a-InGaZnO4 at a low density of 4.75 g/cm³, O atom (bonded to 1 In, 2 Ga and 1 Zn; 3.13 Å from the defect) at an O vacancy (charge 0; the missing O was bonded to 1 In, 1 Ga and 2 Zn; nearest metals Zn at 2.1 Å, Ga at 2.2 Å, In at 2.3 Å, Zn at 2.4 Å and Zn at 3.0 Å) | LAK on r2SCAN geometries (remark: such values missed their lab check; a learned potential made the glass) | C_Q (e²qQ/h) of ¹⁷O -3.18 MHz